DFT results

We ran r²SCAN on a neutral Zr monovacancy in monoclinic VZr4N (space group C2/c) and found that its vacancy formation energy of the least electronegative element is 2.66 eV and its total magnetic moment change ΔM upon vacancy formation is 0.12 μB.